First-principles data

With r2SCAN, we obtain for Nb4Zr4Ba4Rb3CsO24 (P-43m, no. 215) a total magnetic moment per atom of 0.0 Bohr magnetons per atom. With r2SCAN, we obtain for BiIn3AuNa (Cmcm, no. 63) a mean atomic volume of 26 Å³ per atom.